First-principles data

Crystal  Case  Theory  Remark  Result
the gas-phase ligand exchange InCl3 + BBr3 → InBrCl2 + BBr2Cl  -  ωB97X-D3(BJ)  -  ΔS<sub>TS</sub> (298 K, 1 bar, singlet, step 1 of 2, vs. separated reactants) -163.4 J/(mol K); ZPE correction to the TS enthalpy relative to the isolated reactants (singlet surface, step 1 of 2) 0.6 kJ mol⁻¹
diffusion of Al along the (10-12)[1-210] symmetric tilt GB in hcp Ru  -  RPBE  the same calculation in r2SCAN missed its lab check  Q ∥ [1-210] (incl. any defect formation) 3.35 eV; Q ∥ [10-1-1] (incl. any defect formation) 3.72 eV
N on O's site near the interface of amorphous HfO2 on amorphous SiO2  0.7 Å into the amorphous HfO2 from interface 1, at a site bonded to 1 Hf + 1 Si  DFT-HSE06  one site in one model; shallow levels aren't counted  stable charge state q at E<sub>F</sub> = E<sub>V</sub> (amorphous HfO<sub>2</sub>) 2 e; charge state of lowest formation energy at the conduction band minimum of amorphous HfO<sub>2</sub> -1 e
amorphous ternary oxide containing indium and zinc in a mole ratio of 1 to 2  O atom (neighbours Zn at 1.92 Å (which has 3 O), Zn at 1.93 Å (4 O), Zn at 1.97 Å (4 O), Zn at 2.13 Å (5 O); 3.31 Å from the defect) at an O vacancy (charge +2; the missing O was bonded to 1 In and 3 Zn; nearest metals Zn at 2.3 Å, In at 2.4 Å, Zn at 2.8 Å, Zn at 2.9 Å and Zn at 3.0 Å), broadening = 1 eV, energy calibrated to expt. ZnO peak  LAK with a full core hole on r2SCAN geometries  not checked against measurements; a learned potential made the glass  absolute height of the 1st of 3 peaks in the oxygen K-edge absorption spectrum 0.98 Mb; X-ray absorption cross-section σ at the 2nd of 3 O K-edge peaks 0.75 Mb; peak absorption cross section σ<sub>peak</sub> at the oxygen K edge (3rd peak out of 3) 0.36 Mb